Calculated properties

Within harmonic transition-state theory on optB88-vdW//rev-vdW-DF2, the decomposition of adsorbed CNH to adsorbed CN and adsorbed H on the nitrogen-terminated (101̄1) face of ε-TaN (remark: the same calculation in rev-vdW-DF2 missed its lab check on barriers; a much lower path may exist) is found to have a log10 of the forward rate coefficient in s⁻¹ at 200 °C of 3.2, a log10 of the forward rate coefficient in s⁻¹ at 300 °C of 5.1, a log10 of the forward rate coefficient in s⁻¹ at 400 °C of 6.4 and a common logarithm of the rate constant of the back reaction in s⁻¹ per site, at 300 °C and unit coverages of -2.4.
Within harmonic transition-state theory on rev-vdW-DF2, the dissociation step *Ru(C₂H₅)(CO) → *Ru(CO) + *C₂H₅ on the (0001) facet of Ru (remark: this method missed its lab check on barriers) is found to have a log10 of the forward rate coefficient in s⁻¹ at 200 °C of 7.0, a log10 of the forward rate coefficient in s⁻¹ at 300 °C of 8.1, a log10 of the forward rate coefficient in s⁻¹ at 400 °C of 8.8 and a common logarithm of the rate constant of the back reaction in s⁻¹ per site, at 300 °C and unit coverages of 9.8.
Within harmonic transition-state theory on optB88-vdW//rev-vdW-DF2, the reaction Mo((CH3)3CN)2Cl2* → Mo(CH3C(CH2)(CH3)N)((CH3)3CN)Cl2* + H* on Mo(110) precovered with 6.8 N per nm² (in-plane cell area 1.75 nm²) (remark: the same calculation in rev-vdW-DF2 missed its lab check on clean surfaces' barriers; the surface itself rearranges; the layer rearranges into a higher form than its reference, and a lower one may exist; it may split as it lands) is found to have a log10 of the forward rate coefficient in s⁻¹ at 200 °C of 2.3, a log10 of the forward rate coefficient in s⁻¹ at 300 °C of 4.1 and a log10 of the forward rate coefficient in s⁻¹ at 400 °C of 5.4.
the reaction Sc(Cp)* → Sc* + (Cp)* on Al/Sc-terminated Al3Sc(111) was studied in harmonic transition-state theory on RPBE//rev-vdW-DF2 (remark: a much lower path may exist; DFT didn't follow the whole path), where its log10 of the forward rate coefficient in s⁻¹ at 200 °C equals -10.4, its log10 of the forward rate coefficient in s⁻¹ at 300 °C equals -6.4, its log10 of the forward rate coefficient in s⁻¹ at 400 °C equals -3.6 and its common logarithm of the rate constant of the back reaction in s⁻¹ per site, at 300 °C and unit coverages equals 7.5.
the reaction Ti(Cp)* → Ti(cyclo[CCHCHCHCH])* + H* on Si-terminated C54-TiSi2(111) was studied in harmonic transition-state theory on rev-vdW-DF2 (remark: this method missed its lab check on barriers; the barrier may be too low, as DFT didn't follow the whole path), where its log10 of the forward rate coefficient in s⁻¹ at 200 °C equals -5.7, its log10 of the forward rate coefficient in s⁻¹ at 300 °C equals -2.6, its log10 of the forward rate coefficient in s⁻¹ at 400 °C equals -0.4 and its common logarithm of the rate constant of the back reaction in s⁻¹ per site, at 300 °C and unit coverages equals 2.4.
Within harmonic transition-state theory on optB88-vdW//rev-vdW-DF2, the reaction Rh(cod)(Cp)* → Rh(cyclo[CH2CH2CHCHCH2CHCHCH])(Cp)* + H* on Rh(211) (cod: 1,5-cyclooctadiene) (remark: the same calculation in rev-vdW-DF2 missed its lab check on barriers) is found to have a log10 of the forward rate coefficient in s⁻¹ at 200 °C of 8.8, a log10 of the forward rate coefficient in s⁻¹ at 300 °C of 9.5, a log10 of the forward rate coefficient in s⁻¹ at 400 °C of 10.1, a common logarithm of the rate constant of the back reaction in s⁻¹ per site, at 300 °C and unit coverages of -1.9 and a log₁₀ of the surface reaction probability per collision from the gas phase at 300 °C of 0.0.
Within harmonic transition-state theory on r2SCAN+rVV10//rev-vdW-DF2, cyclo[CH(O)CHCHCHCHCH]* decomposition to C₆H₆* and adsorbed atomic oxygen on the (111) surface of iridium (remark: the same calculation in rev-vdW-DF2 missed its lab check on barriers) is found to have a log10 of the forward rate coefficient in s⁻¹ at 200 °C of -0.6, a log10 of the forward rate coefficient in s⁻¹ at 300 °C of 1.8, a log10 of the forward rate coefficient in s⁻¹ at 400 °C of 3.5 and a common logarithm of the rate constant of the back reaction in s⁻¹ per site, at 300 °C and unit coverages of -3.3.
CH₂C(C)CH₂* → CH₂CCH₂* + C* on the Mo/N-terminated β-Mo₂N(001) surface was studied in harmonic transition-state theory on RPBE//rev-vdW-DF2, where its log10 of the forward rate coefficient in s⁻¹ at 200 °C equals -6.6, its log10 of the forward rate coefficient in s⁻¹ at 300 °C equals -3.1, its log10 of the forward rate coefficient in s⁻¹ at 400 °C equals -0.6 and its common logarithm of the rate constant of the back reaction in s⁻¹ per site, at 300 °C and unit coverages equals -4.6.
the reaction Al(N(CH3)2)2* + TiF4* → Al(N(CH3)2)2F* + TiF3* on Al-terminated Al3Ti(110) was studied in harmonic transition-state theory on optB88-vdW//rev-vdW-DF2 (remark: the same calculation in rev-vdW-DF2 missed its lab check on barriers), where its log10 k_fwd (s⁻¹ per site, unit coverages) at 200 °C equals 7.3, its log10 k_fwd (s⁻¹ per site, unit coverages) at 300 °C equals 8.3, its log10 k_fwd (s⁻¹ per site, unit coverages) at 400 °C equals 9.0 and its common logarithm of the rate constant of the back reaction in s⁻¹ per site, at 300 °C and unit coverages equals 11.5.
cyclo[CH(SiI₂)CHCHCHCH]* → Cp(ads) + SiI₂* on the Si-terminated (101̄2) surface of TaSi₂ was studied in harmonic transition-state theory on optB88-vdW//rev-vdW-DF2 (remark: the same calculation in rev-vdW-DF2 missed its lab check on barriers), where its log10 of the forward rate coefficient in s⁻¹ at 200 °C equals 2.0, its log10 of the forward rate coefficient in s⁻¹ at 300 °C equals 4.0, its log10 of the forward rate coefficient in s⁻¹ at 400 °C equals 5.5 and its common logarithm of the rate constant of the back reaction in s⁻¹ per site, at 300 °C and unit coverages equals 6.4.
the reaction HI* → H* + I* on Cu(111) was studied in harmonic transition-state theory on RPBE//rev-vdW-DF2 (remark: the path may rise further; only an estimate, as no saddle converged; the reactant is unbound in this method, so this means little), where its log10 of the forward rate coefficient in s⁻¹ at 200 °C equals 12.4, its log10 of the forward rate coefficient in s⁻¹ at 300 °C equals 12.4 and its log10 of the forward rate coefficient in s⁻¹ at 400 °C equals 12.4.
Within harmonic transition-state theory on r2SCAN+rVV10//rev-vdW-DF2, AlHI* dissociation to AlI* + H* on the IrAl(110) surface exposing both Al and Ir (remark: the same calculation in rev-vdW-DF2 missed its lab check on barriers; a bond is so stretched that an adsorbate may be little more than its pieces) is found to have a log10 of the forward rate coefficient in s⁻¹ at 200 °C of 12.0, a log10 of the forward rate coefficient in s⁻¹ at 300 °C of 12.2 and a log10 of the forward rate coefficient in s⁻¹ at 400 °C of 12.3.
the I dissociation step SiI₃OC(CH₃)(CHC(CH₃)(O))(ad) → SiI₂OC(CH₃)(CHC(CH₃)(O))(ad) + I(ad) on the Si-terminated PtSi(011) slab (bulk cell with b < a < c) was studied in harmonic transition-state theory on rev-vdW-DF2 (remark: this method missed its lab check on barriers; a lower, chelated state may have been missed; the barrier may be too low, as DFT didn't follow the whole path), where its log10 of the forward rate coefficient in s⁻¹ at 200 °C equals 12.3, its log10 of the forward rate coefficient in s⁻¹ at 300 °C equals 12.5 and its log10 of the forward rate coefficient in s⁻¹ at 400 °C equals 12.5.
the CH₂CHCHNC* → CH₂CHCH* + CN* reaction on nickel-terminated δ-Ni₂Si(100) (axes b < a < c) was studied in harmonic transition-state theory on rev-vdW-DF2 (remark: this method missed its lab check on barriers), where its log10 of the forward rate coefficient in s⁻¹ at 200 °C equals 2.1, its log10 of the forward rate coefficient in s⁻¹ at 300 °C equals 4.0, its log10 of the forward rate coefficient in s⁻¹ at 400 °C equals 5.3 and its common logarithm of the rate constant of the back reaction in s⁻¹ per site, at 300 °C and unit coverages equals 3.1.
Within harmonic transition-state theory on rev-vdW-DF2, Cl abstraction from adsorbed cyclo[C(CH₂CH₃)(SiCl₃)CHCHCHCH] giving adsorbed cyclo[C(CH₂CH₃)(SiCl₂)CHCHCHCH] and adsorbed Cl on Ru/Si-terminated CsCl-type RuSi(110) (remark: this method missed its lab check on barriers) is found to have a log10 of the forward rate coefficient in s⁻¹ at 200 °C of 5.7, a log10 of the forward rate coefficient in s⁻¹ at 300 °C of 6.7, a log10 of the forward rate coefficient in s⁻¹ at 400 °C of 7.4, a common logarithm of the rate constant of the back reaction in s⁻¹ per site, at 300 °C and unit coverages of -3.1 and a log₁₀ of the surface reaction probability per collision from the gas phase at 300 °C of -4.2.
the reaction Co(iPr-amd)* → Co(CH3CH(CH2)NC(CH3)NCH(CH3)CH3)* + H* on Al/Co-terminated CoAl(110) (iPr-amd: N,N'-diisopropylacetamidinate) was studied in harmonic transition-state theory on r2SCAN+rVV10//rev-vdW-DF2 (remark: the same calculation in rev-vdW-DF2 missed its lab check on barriers; the energy of spin polarization is rev-vdW-DF2's; the program warned about an electronic state; the slab's lower magnetic state isn't used), where its log10 of the forward rate coefficient in s⁻¹ at 200 °C equals 7.6, its log10 of the forward rate coefficient in s⁻¹ at 300 °C equals 8.8, its log10 of the forward rate coefficient in s⁻¹ at 400 °C equals 9.7 and its common logarithm of the rate constant of the back reaction in s⁻¹ per site, at 300 °C and unit coverages equals 5.3.
Within harmonic transition-state theory on RPBE//rev-vdW-DF2, the reaction SiH₃SiH* → SiH₃* + SiH* on Si-terminated MnP-type RhSi(011) (axes b < a < c) is found to have a log10 of the forward rate coefficient in s⁻¹ at 200 °C of 6.1, a log10 of the forward rate coefficient in s⁻¹ at 300 °C of 7.3, a log10 of the forward rate coefficient in s⁻¹ at 400 °C of 8.2 and a common logarithm of the rate constant of the back reaction in s⁻¹ per site, at 300 °C and unit coverages of 3.5.
the elementary step cyclo[CH(SiH₃)CHCHCHCH]_ads → cyclo[CH(SiH₂)CHCHCHCH]_ads + H_ads at the Si-terminated Mo₃Si(110) surface was studied in harmonic transition-state theory on r2SCAN+rVV10//rev-vdW-DF2 (remark: the same calculation in rev-vdW-DF2 missed its lab check on barriers), where its log10 of the forward rate coefficient in s⁻¹ at 200 °C equals 11.2, its log10 of the forward rate coefficient in s⁻¹ at 300 °C equals 11.6, its log10 of the forward rate coefficient in s⁻¹ at 400 °C equals 11.9 and its log₁₀ of the surface reaction probability per collision from the gas phase at 300 °C equals 0.0.
the reaction cyclo[CH(SiH2)CHCHCHCH]* → (Cp)* + SiH2* on Si-terminated CoSi2(111) was studied in harmonic transition-state theory on rev-vdW-DF2 (remark: this method missed its lab check on barriers), where its log10 of the forward rate coefficient in s⁻¹ at 200 °C equals 10.1, its log10 of the forward rate coefficient in s⁻¹ at 300 °C equals 10.6, its log10 of the forward rate coefficient in s⁻¹ at 400 °C equals 10.9 and its common logarithm of the rate constant of the back reaction in s⁻¹ per site, at 300 °C and unit coverages equals 8.6.
Within harmonic transition-state theory on RPBE//rev-vdW-DF2, the reaction CH3N(CH)CHCN(CH2)CH3* → CH3N(C)CHCN(CH2)CH3* + H* on Co(0001) is found to have a log10 of the forward rate coefficient in s⁻¹ at 200 °C of 7.6, a log10 of the forward rate coefficient in s⁻¹ at 300 °C of 8.5, a log10 of the forward rate coefficient in s⁻¹ at 400 °C of 9.2 and a common logarithm of the rate constant of the back reaction in s⁻¹ per site, at 300 °C and unit coverages of 2.2.
the reaction MoF6* + Si* → MoF5* + SiF* on Si-terminated hexagonal MoSi2(10-11) was studied in harmonic transition-state theory on rev-vdW-DF2 (remark: this method missed its lab check on barriers; the surface itself rearranges; a lower path, on which other bonds change too, may exist; only an estimate, as no saddle converged; further bonds break past the saddle), where its log10 k_fwd (s⁻¹ per site, unit coverages) at 200 °C equals -0.1, its log10 k_fwd (s⁻¹ per site, unit coverages) at 300 °C equals 2.2, its log10 k_fwd (s⁻¹ per site, unit coverages) at 400 °C equals 3.8 and its common logarithm of the rate constant of the back reaction in s⁻¹ per site, at 300 °C and unit coverages equals -5.3.
Within harmonic transition-state theory on RPBE//rev-vdW-DF2, the reaction CH3NH2* → CH2NH2* + H* on Si-terminated ZrSi2(021) (axes c < a < b) is found to have a log10 of the forward rate coefficient in s⁻¹ at 200 °C of -1.1, a log10 of the forward rate coefficient in s⁻¹ at 300 °C of 1.2, a log10 of the forward rate coefficient in s⁻¹ at 400 °C of 2.8, a common logarithm of the rate constant of the back reaction in s⁻¹ per site, at 300 °C and unit coverages of -3.1 and a log₁₀ of the surface reaction probability per collision from the gas phase at 300 °C of -12.3.
Within harmonic transition-state theory on r2SCAN+rVV10//rev-vdW-DF2, the elementary step Al(N(CH₃)₂)F* → AlF* + N(CH₃)₂* over γ-TiAl(110) with Al termination (remark: the same calculation in rev-vdW-DF2 missed its lab check on barriers; the slab's lower magnetic state isn't used) is found to have a log10 of the forward rate coefficient in s⁻¹ at 200 °C of 3.0, a log10 of the forward rate coefficient in s⁻¹ at 300 °C of 4.8, a log10 of the forward rate coefficient in s⁻¹ at 400 °C of 6.1 and a common logarithm of the rate constant of the back reaction in s⁻¹ per site, at 300 °C and unit coverages of 8.6.
the reaction CH3CH2CH2CH3* → CH3CH2CH2CH2* + H* on Co/Si-terminated CoSi(100) was studied in harmonic transition-state theory on RPBE//rev-vdW-DF2 (remark: the barrier may be too low, as DFT didn't follow the whole path; the reactant is unbound in this method, so this means little), where its log10 of the forward rate coefficient in s⁻¹ at 200 °C equals 3.6, its log10 of the forward rate coefficient in s⁻¹ at 300 °C equals 5.1 and its log10 of the forward rate coefficient in s⁻¹ at 400 °C equals 6.1.